{"formula": "ZnF₂(110) surface", "case": "reaction Zn* + 2 F* + NMe3(g) → Zn vacancy + ZnF2(NMe3)(g) at a top Zn atom (originally bonded to 5 F), cell area 1.65 nm²", "xc": "r²SCAN+rVV10", "remark": "not checked against measurements", "ΔE_overall per atom removed [eV]": 2.88}
{"formula": "O interstitial near the o-HfO₂(100)/a-SiO₂ interface", "case": "distance to interface 1 = 1.2 Å, in a-SiO₂, CN(O) = 2 at q = +2, CN(Hf) = 1 and CN(Si) = 1 at q = -2", "xc": "DFT-HSE06", "remark": "one site in one model; the defect moves or rebonds away from this site; its depth differs with its charge", "net magnetic moment (spin only) in charge state +2 [μ_B]": 0.00, "minimum bond length at the O atom (O–O bond), charge state +2 [Å]": 1.398, "Q(O) from IAO analysis, charge state +2 [e]": 0.01}